Calculated properties

1. diffusion of Ti along the coincidence interface between Rh(111) and N-terminated TiN(111), matched at 16:13 surface cells, rotated by 13.9°, TiN strained by -0.4% and -0.4%: r²SCAN (remark: this method missed its lab check; an idealized interface) E_m(Ti_Rh–V_Rh) along [1̄01] 1.96 eV, E_m(Ti_Rh–V_Rh) along [12̄1] 1.96 eV